When ZrGa2 on Si(110) is calculated with r2SCAN, the interface energy E_int is 0.82 J m-2.
When a WRh3/AlGaN2 (10-10) Schottky contact is calculated with r2SCAN, the interface energy E_int is 2.22 J m-2.
We ran r2SCAN on Ti3Au on CdTe(001) and found that its interface energy E_int is 0.55 J m-2.
We ran r2SCAN on a La5Si3/Si (111) Schottky contact, with Ti segregation and found that its interface energy E_int is -0.02 J m-2.
We ran r2SCAN on a NiSb2/GaN (0001) Schottky contact and found that its interface energy E_int is 1.61 J m-2.
We ran r2SCAN on a V3B2/CdSe (000-1) Schottky contact and found that its interface energy E_int is 1.45 J m-2.
When a TiP/Si (111) Schottky contact is calculated with r2SCAN, the interface energy E_int is 1.47 J m-2.
When a ScSe/GaN (10-10) Schottky contact is calculated with r2SCAN, the interface energy E_int is -0.26 J m-2.